Simulation summary

r2SCAN run on Mn2CoGa (No. 123), (101) face finished: specific surface energy = 2.00 J/m²
r2SCAN run on Nd2TiVO6 (No. 14), (11-1) face finished: specific surface energy = 1.64 J/m²
r2SCAN run on AgZrNS (No. 31), (010) face finished: specific surface energy = 0.35 J/m²
r2SCAN+rVV10 run on rhombohedral AgBiSe2 (R-3m), (10-14) surface finished: specific surface energy = 0.47 J/m²